Calculated properties

LC-ωPBE-D3(BJ)/SMD//B3LYP-D4 gives W-O bond breaking by HF2⁻(aq) in WO3 modeled as a WO2(OH)-OWO2OH cluster (1 more explicit water molecule(s), etchant 1 M, mechanism in which the metal first takes up the new group) (remark: this method missed its lab check; includes the metal's uptake of water; the metal may hold too few waters; with so few waters the separated reactants lie too high, so the etchant seems too reactive; forms with a further bridge, which can be much lower, were left out) a free energy of the pre-reaction complex with respect to the isolated reactants at 25 °C of -11.2 kJ mol⁻¹, a Gibbs energy change at 25 °C from the separated reactants to the first intermediate (bond uncleaved, metal bearing a new group other than water) of -54.1 kJ mol⁻¹, a Gibbs free energy of TS2 (W–F bond formation with H transfer) relative to the separated reactants at 25 °C of -20.3 kJ mol⁻¹, a G_rel of intermediate 2 after coordination of a new non-water ligand to the metal and before bond cleavage (25 °C, reference: separated reactants) of -76.8 kJ mol⁻¹, a ΔG(TS3, W–O cleavage) vs. separated reactants at 25 °C of -42.9 kJ mol⁻¹ and a ΔGPC relative to isolated reactants (T = 25 °C) of -60.0 kJ mol⁻¹.

LC-ωPBE-D3(BJ)/SMD//B3LYP-D4 predicts that the GeH2(OH)-GeH3/H2O etch reaction (germanium cluster model, Ge-Ge bond breaking, NH3-assisted, aqueous) (microsolvated by 3 extra waters, 1 mol/L etchant, associative route) (remark: this method missed its lab check) has a free energy of the pre-reaction complex with respect to the isolated reactants at 25 °C of 19.7 kJ mol⁻¹, a free energy of intermediate 1 (adduct) at 25 °C with respect to the separated reactants of 54.5 kJ mol⁻¹, a Gibbs free energy of TS2 (Ge–Ge bond cleavage) relative to the separated reactants at 25 °C of 118.0 kJ mol⁻¹, a ΔG(IM2) relative to isolated reactants (bond cleaved, new group on central atom, T = 25 °C) of 103.2 kJ mol⁻¹, a G(TS3, H transfer) − G(isolated reactants) at 25 °C of 119.8 kJ mol⁻¹ and a ΔGPC relative to isolated reactants (T = 25 °C) of 14.5 kJ mol⁻¹.

PBE0-D3(BJ)/SMD//B3LYP-D4 gives the wet chemical oxidation of the Ge-Si bond in SiGe (cluster model GeH2(SiH3)-SiH3) by aqueous H2O2 (with 4 extra water molecules treated explicitly, 1 mol L⁻¹ etchant, oxidation via a multistep mechanism) (remark: this method missed its lab check) a free energy of the pre-reaction complex with respect to the isolated reactants at 25 °C of 26.6 kJ mol⁻¹, a free energy ΔG_int at 25 °C of the reaction intermediate prior to bond scission relative to the free reactants of 96.5 kJ mol⁻¹, a Gibbs energy of the second transition state relative to the separated reactants (Ge-O forms, Ge-Si breaks, O-O breaks and H transfer, 25 °C) of 107.2 kJ/mol and a ΔGPC relative to isolated reactants (T = 25 °C) of -378.7 kJ mol⁻¹.

PBE0-D3(BJ)/SMD//B3LYP-D4 predicts that the cleavage of the Ti-O bond in TiF3-OSi(OH)3 (a model cluster for Ti silicate) by aqueous H3PO4 (3 additional explicit H₂O, etchant at 1 mol L⁻¹, path starting with binding of the new group at the metal center) (remark: this method missed its lab check; includes the metal's uptake of water; the metal may hold too few waters; forms with a further bridge, which can be much lower, were left out) has a free energy of the pre-reaction complex with respect to the isolated reactants at 25 °C of -29.1 kJ mol⁻¹, a ΔG_TS1 relative to the sum of the isolated reactants (Ti–O bond making, T = 25 °C) of -9.9 kJ mol⁻¹, a Gibbs energy change at 25 °C from the separated reactants to the first intermediate (bond uncleaved, metal bearing a new group other than water) of -46.5 kJ mol⁻¹, a Gibbs free energy of the second transition state (H transfer) relative to the separated reactants at 25 °C of -28.6 kJ mol⁻¹, a G_rel of intermediate 2 after coordination of a new non-water ligand to the metal and before bond cleavage (25 °C, reference: separated reactants) of -28.6 kJ mol⁻¹ and a ΔG(TS3, Ti–O cleavage) vs. separated reactants at 25 °C of 0.1 kJ mol⁻¹.

ωB97M-V/C-PCM//B3LYP-D4 gives Si–C bond cleavage by aqueous F⁻ in the low-k organosilicate cluster model Si(OH)3-CH3 (no additional explicit H2O molecules, 1 mol/L etchant, associative route) (remark: this method missed its lab check; with so few waters the separated reactants lie too high, so the etchant seems too reactive) a free energy of the pre-reaction complex with respect to the isolated reactants at 25 °C of -32.1 kJ mol⁻¹, a ΔG_TS1 relative to the sum of the isolated reactants (Si–F bond making, T = 25 °C) of -4.1 kJ mol⁻¹, a Gibbs free energy of the intermediate (adduct) relative to the separated reactants at 25 °C of -18.8 kJ mol⁻¹, a Gibbs free energy of TS2 (Si–C bond cleavage with H transfer) relative to the separated reactants at 25 °C of 80.8 kJ mol⁻¹ and a ΔGPC relative to isolated reactants (T = 25 °C) of -101.1 kJ mol⁻¹.

PBE0-D3(BJ)/SMD//B3LYP-D4 predicts that the Si–N scission reaction between F⁻ and a water-solvated silicon nitride cluster (Si(NH2)2(OH)-NHSiH3) (+1 explicit H2O, [etchant] = 1 M, associative route) (remark: this method missed its lab check; with so few waters the separated reactants lie too high, so the etchant seems too reactive) has a free energy of the pre-reaction complex with respect to the isolated reactants at 25 °C of -5.6 kJ mol⁻¹, a ΔG_TS1 relative to the sum of the isolated reactants (Si–F bond making, T = 25 °C) of 31.7 kJ mol⁻¹, a free energy of intermediate 1 (adduct) at 25 °C with respect to the separated reactants of 11.0 kJ mol⁻¹, a Gibbs free energy of the second transition state (H transfer) relative to the separated reactants at 25 °C of 43.4 kJ mol⁻¹, a ΔG(separated reactants → adduct Int2) at 25 °C of 47.3 kJ mol⁻¹ and a ΔGPC relative to isolated reactants (T = 25 °C) of -9.6 kJ mol⁻¹.

ωB97M-V/C-PCM//B3LYP-D4 predicts that Ge-Si bond breaking by NH2O⁻(aq) in SiGe modeled as a GeH(SiH3)(OH)-SiH3 cluster (reactants plus 3 explicit H2O, etchant conc. 1 M, direct non-adduct route) (remark: this method missed its lab check) has a free energy of the pre-reaction complex with respect to the isolated reactants at 25 °C of -4.8 kJ mol⁻¹, a ΔG of the intermediate vs. separated reactants (bond broken, new group bound to the center, 25 °C) of 60.9 kJ mol⁻¹, a Gibbs free energy of the second transition state (H transfer) relative to the separated reactants at 25 °C of 73.2 kJ mol⁻¹ and a ΔGPC relative to isolated reactants (T = 25 °C) of -8.7 kJ mol⁻¹.

LC-ωPBE-D3(BJ)/SMD//B3LYP-D4 predicts that the aqueous cleavage of the Sn-O bond of Sn(CH3)(OH)2-OSn(OH)2CH3 (a cluster model of a tin-oxo resist) by HO2⁻ (keeping its O-O bond) (3 additional explicit H₂O, etchant at 1 mol L⁻¹, path starting with binding of the new group at the metal center) (remark: this method missed its lab check; includes the metal's uptake of water; the metal may hold too few waters; forms with a further bridge, which can be much lower, were left out) has a free energy of the pre-reaction complex with respect to the isolated reactants at 25 °C of -55.0 kJ mol⁻¹, a Gibbs free energy of the first transition state (Sn-O bond formation and 2 H transfers) relative to the separated reactants at 25 °C of -21.9 kJ mol⁻¹, a relative free energy of the pre-cleavage intermediate carrying a new non-aqua ligand on the metal (25 °C, sum of isolated reactants set to zero) of -43.5 kJ mol⁻¹, a Gibbs free energy change ΔG on going from the separated reactants to the second TS (Sn–O scission) at 25 °C of -19.6 kJ mol⁻¹ and a ΔGPC relative to isolated reactants (T = 25 °C) of -22.9 kJ mol⁻¹.

ωB97M-V/SMD//B3LYP-D4 gives the aqueous cleavage of the Si-N bond of Si(OH)3-NHSiH3 (a cluster model of silicon nitride) by H3PO4 (1 further explicit water, etchant at 1 mol/L, associative path) (remark: this method missed its lab check) a free energy of the pre-reaction complex with respect to the isolated reactants at 25 °C of 18.4 kJ mol⁻¹, a ΔG_TS1 relative to the sum of the isolated reactants (Si–O bond making, T = 25 °C) of 34.2 kJ mol⁻¹, a Gibbs free energy of the intermediate (adduct) relative to the separated reactants at 25 °C of -7.4 kJ mol⁻¹, a Gibbs free energy change ΔG on going from the separated reactants to the second TS (Si–N scission) at 25 °C of 12.1 kJ mol⁻¹ and a ΔGPC relative to isolated reactants (T = 25 °C) of -36.6 kJ mol⁻¹.

ωB97M-V/SMD//B3LYP-D4 predicts that the aqueous cleavage of the Si-O bond of Si(OH)3-OAs(OH)2 (a cluster model of arsenic-doped oxide) by OH⁻ with N(CH3)4⁺ (associative reaction path, 1 M etchant as a preformed complex, 3 added explicit waters) (remark: this method missed its lab check) has a free energy of the pre-reaction complex with respect to the isolated reactants at 25 °C of -20.7 kJ mol⁻¹, a first transition-state free energy with respect to infinitely separated reactants (silicon–oxygen bond formation and hydrogen transfer, 25 °C) of 22.8 kJ mol⁻¹, a Gibbs free energy of the intermediate (adduct) relative to the separated reactants at 25 °C of 2.3 kJ mol⁻¹, a Gibbs free energy change ΔG on going from the separated reactants to the second TS (Si–O scission) at 25 °C of 13.1 kJ mol⁻¹ and a ΔGPC relative to isolated reactants (T = 25 °C) of -21.3 kJ mol⁻¹.

PBE0-D3(BJ)/SMD//B3LYP-D4 predicts that the wet-etch step in which HCl in water breaks the Al-As bond of the AlAs cluster model Al(OH)2(H2O)-AsH2 (explicit solvation by 3 extra waters, 1 molar etchant in preassociated form, direct channel, not via an adduct) (remark: this method missed its lab check; includes the metal's uptake of water; the metal may hold too few waters) has a free energy of the pre-reaction complex with respect to the isolated reactants at 25 °C of -28.5 kJ mol⁻¹, a Gibbs free energy change from the isolated reactants to the first transition state, which involves hydrogen transfer, at 25 °C of 8.5 kJ mol⁻¹, a G_rel of the intermediate (bond retained, no new ligand but H₂O on the metal, T = 25 °C, isolated reactants as zero) of -56.7 kJ mol⁻¹, a free energy of the second transition state with respect to the isolated reactants, Al–Cl bond making and Al–As bond breaking, 25 °C of -21.2 kJ mol⁻¹ and a ΔGPC relative to isolated reactants (T = 25 °C) of -92.0 kJ mol⁻¹.

ωB97M-V/SMD//B3LYP-D4 predicts that Si–Si bond scission by OH⁻ in water for the silicon model cluster Si(SiH3)F2–SiH3 (no additional explicit H2O molecules, 1 mol/L etchant, associative route) (remark: this method missed its lab check; with so few waters the separated reactants lie too high, so the etchant seems too reactive) has a free energy of the pre-reaction complex with respect to the isolated reactants at 25 °C of 17.0 kJ mol⁻¹, a free energy of intermediate 1 (adduct) at 25 °C with respect to the separated reactants of -110.7 kJ mol⁻¹, a Gibbs free energy of TS2 (Si–Si bond cleavage) relative to the separated reactants at 25 °C of -76.5 kJ mol⁻¹, a ΔG(IM2) relative to isolated reactants (bond cleaved, new group on central atom, T = 25 °C) of -88.6 kJ mol⁻¹ and a ΔGPC relative to isolated reactants (T = 25 °C) of -187.6 kJ mol⁻¹.

ωB97M-V/SMD//B3LYP-D4 gives Si–Br bond scission via acid hydrolysis with H3O⁺(aq) in the post-halogen-etch silicon model cluster Si(SiH3)3–Br (+1 explicit H2O, [etchant] = 1 M, associative route) (remark: this method missed its lab check; with so few waters the separated reactants lie too high, so the etchant seems too reactive) a free energy of the pre-reaction complex with respect to the isolated reactants at 25 °C of 39.3 kJ mol⁻¹, a Gibbs free energy of the intermediate (adduct) relative to the separated reactants at 25 °C of 76.6 kJ mol⁻¹ and a ΔGPC relative to isolated reactants (T = 25 °C) of 84.8 kJ mol⁻¹.

r²SCAN-D4/SMD//B3LYP-D4 predicts that the oxidation of the Si-Si bond in the Si(OH)3-Si(SiH3)2GeH3 cluster (a model for SiGe) by the HO2⁻ anion in aqueous medium (with 3 extra water molecules treated explicitly, 1 mol L⁻¹ etchant, oxidation via a multistep mechanism) (remark: this method missed its lab check) has a free energy of the pre-reaction complex with respect to the isolated reactants at 25 °C of -23.6 kJ mol⁻¹, a ΔG_TS1 relative to the sum of the isolated reactants (Si–O bond making, T = 25 °C) of 18.8 kJ mol⁻¹, a Gibbs free energy of the intermediate (adduct) relative to the separated reactants at 25 °C of -10.3 kJ mol⁻¹, a relative free energy ΔG of transition state 2 (2 H transfers accompanying Si–O formation and rupture of Si–Si and O–O) at 25 °C with the separated reactants taken as zero of -14.1 kJ mol⁻¹ and a ΔGPC relative to isolated reactants (T = 25 °C) of -520.9 kJ mol⁻¹.

r²SCAN-D4/SMD//B3LYP-D4 predicts that the aqueous cleavage of the Si-N bond of Si(NH2)(OH)2-N(SiH3)2 (a cluster model of silicon nitride) by OH⁻ with N(CH3)4⁺ (3 further explicit waters, etchant at 1 mol/L, its parts already together, associative path) (remark: this method missed its lab check) has a free energy of the pre-reaction complex with respect to the isolated reactants at 25 °C of -19.9 kJ mol⁻¹, a ΔG_TS1 relative to the sum of the isolated reactants (Si–O bond making, T = 25 °C) of 41.4 kJ mol⁻¹, a free energy of intermediate 1 (adduct) at 25 °C with respect to the separated reactants of 13.8 kJ mol⁻¹, a Gibbs free energy of the second transition state (H transfer) relative to the separated reactants at 25 °C of 28.2 kJ mol⁻¹, a ΔG(separated reactants → adduct Int2) at 25 °C of -2.0 kJ mol⁻¹ and a relative free energy ΔG of the adduct INT3 at 25 °C with the separated reactants as reference of -10.1 kJ mol⁻¹.

ωB97M-V/SMD//B3LYP-D4 predicts that hydrolysis of the Ge–O bond in the GeO2 cluster model Ge(OH)3-OGe(OH)3 by H2O in aqueous solution (no extra explicit H2O, [etchant] = 1 M, direct route, no adduct) (remark: this method missed its lab check) has a free energy of the pre-reaction complex with respect to the isolated reactants at 25 °C of 6.8 kJ mol⁻¹, a relative free energy of the transition state with respect to the separated reactants, one Ge-O bond forms, another Ge-O bond breaks and H transfers, 25 °C of 104.6 kJ mol⁻¹ and a ΔGPC relative to isolated reactants (T = 25 °C) of 14.9 kJ mol⁻¹.

ωB97M-V/SMD//B3LYP-D4 gives the cleavage of the Ga-O bond in Ga(OH)2(H2O)-OSi(OH)3 (a model cluster for Ga silicate) by aqueous HF (3 additional explicit H₂O, etchant at 1 mol L⁻¹, path starting with binding of the new group at the metal center) (remark: this method missed its lab check; includes the metal's uptake of water; the metal may hold too few waters; forms with a further bridge, which can be much lower, were left out) a free energy of the pre-reaction complex with respect to the isolated reactants at 25 °C of -11.9 kJ mol⁻¹, a ΔG_TS1 relative to the sum of the isolated reactants (Ga–F bond making, T = 25 °C) of 14.0 kJ mol⁻¹, a Gibbs energy change at 25 °C from the separated reactants to the first intermediate (bond uncleaved, metal bearing a new group other than water) of -29.1 kJ mol⁻¹, a Gibbs free energy of the second transition state (H transfer) relative to the separated reactants at 25 °C of -2.7 kJ mol⁻¹, a G_rel of intermediate 2 after coordination of a new non-water ligand to the metal and before bond cleavage (25 °C, reference: separated reactants) of -14.0 kJ mol⁻¹ and a ΔG(TS3, Ga–O cleavage) vs. separated reactants at 25 °C of 0.8 kJ mol⁻¹.

ωB97M-V/SMD//B3LYP-D4 predicts that the aqueous cleavage of the In-O bond of In(OH)2(H2O)-OIn(OH)2(H2O) (a cluster model of In2O3) by HO2⁻ (keeping its O-O bond) (3 further explicit waters, etchant at 1 mol/L, a path on which the metal first binds the new group) (remark: this method missed its lab check; includes the metal's uptake of water; the metal may hold too few waters; forms with a further bridge, which can be much lower, were left out) has a free energy of the pre-reaction complex with respect to the isolated reactants at 25 °C of -80.4 kJ mol⁻¹, a ΔG_TS1 relative to the sum of the isolated reactants (In–O bond making, T = 25 °C) of -61.6 kJ mol⁻¹, a Gibbs energy change at 25 °C from the separated reactants to the first intermediate (bond uncleaved, metal bearing a new group other than water) of -70.3 kJ mol⁻¹, a ΔG(TS3, In–O cleavage) vs. separated reactants at 25 °C of -43.0 kJ mol⁻¹ and a ΔGPC relative to isolated reactants (T = 25 °C) of -50.0 kJ mol⁻¹.

ωB97M-V/C-PCM//B3LYP-D4 predicts that rupture of the silicon–carbon bond of the low-k organosilicate model compound Si(OH)3-CH3 by the HF2⁻ anion in an aqueous medium (+1 explicit H2O, [etchant] = 1 M, associative route) (remark: this method missed its lab check; with so few waters the separated reactants lie too high, so the etchant seems too reactive) has a free energy of the pre-reaction complex with respect to the isolated reactants at 25 °C of 6.3 kJ mol⁻¹, a ΔG_TS1 relative to the sum of the isolated reactants (Si–F bond making, T = 25 °C) of 57.6 kJ mol⁻¹, a Gibbs free energy of the intermediate (adduct) relative to the separated reactants at 25 °C of 38.9 kJ mol⁻¹, a Gibbs free energy of TS2 (Si–C bond cleavage with H transfer) relative to the separated reactants at 25 °C of 155.1 kJ mol⁻¹ and a ΔGPC relative to isolated reactants (T = 25 °C) of -85.1 kJ mol⁻¹.

ωB97M-V/C-PCM//B3LYP-D4 gives the aqueous cleavage of the Si-H bond of Si(OH)-H on an edge of a ten-atom cage cut from silicon and capped with H, as on a (100) face (a cluster model of silicon) by water (helped by NH3) (microsolvated by 3 extra waters, 1 mol/L etchant, associative route) (remark: this method missed its lab check) a free energy of the pre-reaction complex with respect to the isolated reactants at 25 °C of 23.0 kJ mol⁻¹, a first transition-state free energy with respect to infinitely separated reactants (silicon–oxygen bond formation and hydrogen transfer, 25 °C) of 53.1 kJ mol⁻¹, a free energy of intermediate 1 (adduct) at 25 °C with respect to the separated reactants of 40.3 kJ mol⁻¹, a ΔG(IM2) relative to isolated reactants (bond cleaved, new group on central atom, T = 25 °C) of 60.6 kJ mol⁻¹, a G(TS3, H transfer) − G(isolated reactants) at 25 °C of 64.5 kJ mol⁻¹ and a ΔGPC relative to isolated reactants (T = 25 °C) of -51.0 kJ mol⁻¹.

r²SCAN-D4/SMD//B3LYP-D4 predicts that the water-driven breaking of the Si–O bond in Si(OH)3–OPO(OH)2 (model cluster for PSG) in aqueous solution, promoted by H3PO4 (microsolvated by 3 extra waters, 1 mol/L etchant, associative route) (remark: this method missed its lab check) has a free energy of the pre-reaction complex with respect to the isolated reactants at 25 °C of -29.2 kJ mol⁻¹ and a ΔGPC relative to isolated reactants (T = 25 °C) of -20.8 kJ mol⁻¹.

DLPNO-CCSD(T)/CBS//B3LYP-D4 plus ωB97M-V/SMD solvation gives Si–O bond scission in Si(OSiH3)F2-OSiH3, a molecular model of SiO2, via acidic hydrolysis with H3O⁺ in water (+1 explicit H2O, [etchant] = 1 M, associative route) (remark: this method missed its lab check; with so few waters the separated reactants lie too high, so the etchant seems too reactive) a free energy of the pre-reaction complex with respect to the isolated reactants at 25 °C of 42.6 kJ mol⁻¹, a free energy of intermediate 1 (adduct) at 25 °C with respect to the separated reactants of 88.0 kJ mol⁻¹, a Gibbs free energy of the second transition state (H transfer) relative to the separated reactants at 25 °C of 111.1 kJ mol⁻¹, a ΔG(separated reactants → adduct Int2) at 25 °C of 91.2 kJ mol⁻¹, a relative free energy ΔG of the adduct INT3 at 25 °C with the separated reactants as reference of 92.2 kJ mol⁻¹ and a G(TS3, H transfer) − G(isolated reactants) at 25 °C of 104.5 kJ mol⁻¹.

LC-ωPBE-D3(BJ)/SMD//B3LYP-D4 predicts that the breaking of the In-O bond in [In(OH)3-OSi(OH)3]⁻ (a model cluster for indium silicate) by HCl in aqueous solution (pathway with the new ligand coordinating to the metal first, 3 additional explicit waters, preformed etchant complex at 1 mol/L) (remark: this method missed its lab check; includes the metal's uptake of water; the metal may hold too few waters; forms with a further bridge, which can be much lower, were left out) has a free energy of the pre-reaction complex with respect to the isolated reactants at 25 °C of -55.0 kJ mol⁻¹ and a free energy of the second transition state (2 hydrogen transfers) with respect to the isolated reactants at 25 °C of -44.9 kJ mol⁻¹.

ωB97M-V/SMD//B3LYP-D4 gives B–O bond cleavage in B(OH)2-OSi(OH)3 (a borosilicate glass cluster model) by OH⁻ in aqueous solution (no additional explicit H2O molecules, 1 mol/L etchant, associative route) (remark: this method missed its lab check; with so few waters the separated reactants lie too high, so the etchant seems too reactive) a free energy of the pre-reaction complex with respect to the isolated reactants at 25 °C of -69.0 kJ mol⁻¹, a first transition-state free energy with respect to infinitely separated reactants (boron–oxygen bond formation and hydrogen transfer, 25 °C) of -26.8 kJ mol⁻¹, a Gibbs free energy of the intermediate (adduct) relative to the separated reactants at 25 °C of -74.4 kJ mol⁻¹, a Gibbs free energy change ΔG on going from the separated reactants to the second TS (B–O scission) at 25 °C of -21.0 kJ mol⁻¹ and a ΔGPC relative to isolated reactants (T = 25 °C) of -65.5 kJ mol⁻¹.

LC-ωPBE-D3(BJ)/SMD//B3LYP-D4 gives the aqueous cleavage of the Ti-N bond of TiF3-NHTi(OH)3 (a cluster model of the oxidised surface of a nitride of Ti) by HF (3 further explicit waters, etchant at 1 mol/L, a path on which the metal first binds the new group) (remark: this method missed its lab check; includes the metal's uptake of water; the metal may hold too few waters; forms with a further bridge, which can be much lower, were left out) a free energy of the pre-reaction complex with respect to the isolated reactants at 25 °C of -80.6 kJ mol⁻¹, a first transition-state free energy with respect to infinitely separated reactants (titanium–fluorine bond formation and hydrogen transfer, 25 °C) of -54.3 kJ mol⁻¹, a relative free energy of the pre-cleavage intermediate carrying a new non-aqua ligand on the metal (25 °C, sum of isolated reactants set to zero) of -107.6 kJ mol⁻¹, a Gibbs free energy change ΔG on going from the separated reactants to the second TS (Ti–N scission) at 25 °C of -69.4 kJ mol⁻¹ and a ΔGPC relative to isolated reactants (T = 25 °C) of -157.5 kJ mol⁻¹.

r²SCAN-D4/SMD//B3LYP-D4 predicts that the aqueous cleavage of the B-N bond of B(OH)2-NHBH2 (a cluster model of boron nitride) by water (extra explicit H2O: 3, medium: pure water, mechanism: associative) (remark: this method missed its lab check) has a free energy of the pre-reaction complex with respect to the isolated reactants at 25 °C of 10.9 kJ mol⁻¹, a free energy of the second transition state (3 hydrogen transfers) with respect to the isolated reactants at 25 °C of 87.0 kJ mol⁻¹ and a ΔG(separated reactants → adduct Int2) at 25 °C of 63.3 kJ mol⁻¹.

LC-ωPBE-D3(BJ)/SMD//B3LYP-D4 gives In-N bond breaking by OH⁻(aq) in InN modeled as an InCl2(H2O)-NHIn(OH)2(H2O) cluster (reactants plus 3 explicit H2O, etchant conc. 1 M, hydrolysis route) (remark: this method missed its lab check; includes the metal's uptake of water; the metal may hold too few waters; forms with a further bridge, which can be much lower, were left out) a free energy of the pre-reaction complex with respect to the isolated reactants at 25 °C of -46.6 kJ mol⁻¹, a ΔG(separated reactants → TS) at 25 °C for In–N rupture of 13.3 kJ mol⁻¹ and a ΔGPC relative to isolated reactants (T = 25 °C) of -58.3 kJ mol⁻¹.

LC-ωPBE-D3(BJ)/SMD//B3LYP-D4 predicts that the aqueous cleavage of the Si-O bond of SiF-O at a corner of the cube Si8O12, whose other corners bear H (a cluster model of SiO2) by HF with H3O⁺ (associative reaction path, 1 M etchant as a preformed complex, 3 added explicit waters) (remark: this method missed its lab check) has a free energy of the pre-reaction complex with respect to the isolated reactants at 25 °C of 32.1 kJ mol⁻¹, a first transition-state free energy with respect to infinitely separated reactants (silicon–fluorine bond formation and hydrogen transfer, 25 °C) of 77.7 kJ mol⁻¹, a Gibbs free energy of the intermediate (adduct) relative to the separated reactants at 25 °C of 64.1 kJ mol⁻¹, a Gibbs free energy ΔG at 25 °C of the second transition state, in which the Si–O bond breaks and H is transferred, referenced to infinitely separated reactants of 63.7 kJ mol⁻¹ and a ΔGPC relative to isolated reactants (T = 25 °C) of 29.2 kJ mol⁻¹.

LC-ωPBE-D3(BJ)/SMD//B3LYP-D4 gives the aqueous cleavage of the Ti-O bond of Ti(OSiH3)2(OH)-OSiH3 (a cluster model of a silicate of Ti) by H2O2 (keeping its O-O bond) (3 further explicit waters, etchant at 1 mol/L, a path on which the metal first binds the new group) (remark: this method missed its lab check; includes the metal's uptake of water; the metal may hold too few waters; forms with a further bridge, which can be much lower, were left out) a free energy of the pre-reaction complex with respect to the isolated reactants at 25 °C of 20.8 kJ mol⁻¹, a ΔG_TS1 relative to the sum of the isolated reactants (Ti–O bond making, T = 25 °C) of 37.9 kJ mol⁻¹, a Gibbs energy change at 25 °C from the separated reactants to the first intermediate (bond uncleaved, metal bearing a new group other than water) of 29.4 kJ mol⁻¹, a free energy of the second transition state (3 hydrogen transfers) with respect to the isolated reactants at 25 °C of 46.7 kJ mol⁻¹, a G_rel of intermediate 2 after coordination of a new non-water ligand to the metal and before bond cleavage (25 °C, reference: separated reactants) of 5.7 kJ mol⁻¹ and a Gibbs free energy of TS3 (2 H transfers) relative to the separated reactants at 25 °C of 14.4 kJ mol⁻¹.

LC-ωPBE-D3(BJ)/SMD//B3LYP-D4 gives In–As bond scission in In(OH)2(H2O)-AsH2, a molecular model of InAs, via acidic hydrolysis with H3O⁺ in water (reactants plus 2 explicit H2O, etchant conc. 1 M, hydrolysis route) (remark: this method missed its lab check; includes the metal's uptake of water; the metal may hold too few waters) a free energy of the pre-reaction complex with respect to the isolated reactants at 25 °C of -46.1 kJ mol⁻¹, a first-TS Gibbs energy measured from the separated reactants, 3 H transfers, 25 °C of 35.8 kJ mol⁻¹, a G_rel of the intermediate (bond retained, no new ligand but H₂O on the metal, T = 25 °C, isolated reactants as zero) of -15.9 kJ mol⁻¹, a Gibbs free energy change ΔG on going from the separated reactants to the second TS (In–As scission) at 25 °C of 8.8 kJ mol⁻¹ and a ΔGPC relative to isolated reactants (T = 25 °C) of -6.9 kJ mol⁻¹.

r²SCAN-D4/SMD//B3LYP-D4 gives the aqueous cleavage of the Ge-Ge bond of Ge(GeH3)3-GeH3 (a cluster model of germanium) by NH2O⁻ (3 further explicit waters, etchant at 1 mol/L, direct path with no adduct) (remark: this method missed its lab check) a free energy of the pre-reaction complex with respect to the isolated reactants at 25 °C of 25.5 kJ mol⁻¹, a ΔG of the intermediate vs. separated reactants (bond broken, new group bound to the center, 25 °C) of 90.8 kJ mol⁻¹, a Gibbs free energy of the second transition state (H transfer) relative to the separated reactants at 25 °C of 123.0 kJ mol⁻¹ and a ΔGPC relative to isolated reactants (T = 25 °C) of 60.7 kJ mol⁻¹.

r²SCAN-D4/SMD//B3LYP-D4 predicts that the aqueous cleavage of the Si-N bond of Si(OSi(OH)3)(OH)2-NHSiH3 (a cluster model of nitride with silica on it) by H2PO4⁻ (microsolvated by 3 extra waters, 1 mol/L etchant, associative route) (remark: this method missed its lab check) has a free energy of the pre-reaction complex with respect to the isolated reactants at 25 °C of -20.3 kJ mol⁻¹, a ΔG_TS1 relative to the sum of the isolated reactants (Si–O bond making, T = 25 °C) of 23.1 kJ mol⁻¹, a Gibbs free energy of the intermediate (adduct) relative to the separated reactants at 25 °C of -18.0 kJ mol⁻¹, a Gibbs free energy change ΔG on going from the separated reactants to the second TS (Si–N scission) at 25 °C of -8.6 kJ mol⁻¹ and a ΔGPC relative to isolated reactants (T = 25 °C) of -56.2 kJ mol⁻¹.